DFT results

At the r²SCAN+rVV10 level, the tetragonal GaZnCu2Te4(101) surface (I-42m) (terminated by half a plane of Zn over Te) shows a surface energy of 0.6 J/m2.
According to r2SCAN, the orthorhombic Nb4B3C2(001) surface (Cmcm) (terminated by Nb4B3C2 over Nb4B3C2) has a surface energy of 3.1 J/m2.
At the r2SCAN level, the orthorhombic Rb2O2(001) surface (Immm) (terminated by Rb over 2 O) shows a surface energy of 0.3 J/m2.
At the r2SCAN level, the hexagonal Nb3Bi2S6(10-11) surface (P6_3/mcm) (terminated by S (out of BiS2) over Nb, half a plane of S, BiS (out of BiS2) and Nb) shows a surface energy of 1.1 J/m2.
At the r²SCAN+U level, the (100) surface of ScCrO3 (Pnma) (ending in 2 O over ScO) shows a surface energy of 1.9 J/m2.
According to r²SCAN+rVV10, the monoclinic Al2Eu3As4(110) surface (C2/c) (terminated by Eu over As) has a surface energy of 1.0 J/m2.
At the r2SCAN level, the tetragonal Ir2SrGe2(001) surface (I4/mmm) (terminated by half a plane of Sr over Ge) shows a surface energy of 0.9 J/m2.
At the r2SCAN level, the orthorhombic CoMg4La(100) surface (Pmma) (terminated by half a plane of LaMgCo over Mg) shows a surface energy of 0.8 J/m2.